restructured amorphous InGaZnO4 bearing OH groups, of which 3.4 per nm² have been replaced with chlorine, 1.16 nm² cell / r2SCAN+rVV10 (remark: a rebuilt layer, which a real surface needn't reach; from a provisional projection; one patch of a glass that a learned potential made) / mean Cl-Ga ICOHP for added chlorine bonded to 1 Ga -7.19 eV / ICOBI bond index of the Cl–Ga bonds, averaged over added Cl with Ga coordination number 1 0.90